Computed values

According to DFT (PBE), Al2 In1 P3 (space group P3m1) (+2% [1-100] uniaxial strain, lateral dimensions fixed) has a softest optical mode frequency at q = 0 (negative if unstable) of 65.51 cm⁻¹, a one-third of the trace of the high-frequency dielectric tensor of 9.038 and a long-wavelength refractive index n∞ averaged over polarisation directions of 3.006.
According to PET-MAD-S 1.6 (machine-learned potential), Au2S (digold sulfide) (space group Pn-3m) has a softest optical mode frequency at q = 0 (negative if unstable) of 18.55 cm⁻¹.
According to DFT (PBE), hexagonal cadmium monosulfide (-0.75% (0001) biaxial strain) has a softest optical mode frequency at q = 0 (negative if unstable) of 42.71 cm⁻¹.
At the DFT (PBEsol) level, NaLiNb2O6 (space group R3) (at 2 GPa) shows a softest optical mode frequency at q = 0 (negative if unstable) of 128.1 cm⁻¹, a one-third of the trace of the high-frequency dielectric tensor of 5.424, a long-wavelength refractive index n∞ averaged over polarisation directions of 2.329 and a linear birefringence (e-ray index minus o-ray index) of -0.048.
According to PET-OMAD-S (machine-learned potential), Al6 Ti1 W1 (space group P4/mmm) (-1.6% (001) biaxial strain) has a softest optical mode frequency at q = 0 (negative if unstable) of 122.5 cm⁻¹.
According to MACE-MPA-0 (machine-learned potential), C1 Cd2 In1 (space group Cmcm) has a softest optical mode frequency at q = 0 (negative if unstable) of -25.97 cm⁻¹.
At the PET-OMat-S+D3(BJ) (machine-learned potential) level, Mg2SiO4 (dimagnesium silicate) (space group P-3m1) (-1.5% (10-10) biaxial strain) shows a softest optical mode frequency at q = 0 (negative if unstable) of 145.2 cm⁻¹.
According to SevenNet-0 (machine-learned potential), Co3Ni4Ag (space group P2/m) has a softest optical mode frequency at q = 0 (negative if unstable) of 87.64 cm⁻¹.